Calculated properties

[PET-OMat-S (machine-learned potential)] Hf2TiMnAl3 (space group P6mm, hexagonal): volume = 16.9 Å³ per atom